First-principles data

With SOGGA, we obtain for CeCoNiP2 (cerium cobalt nickel phosphide) in P4/nmm, #129 an average DOS within approximately ±0.2 eV of the Fermi level of 0.584 states/eV per atom.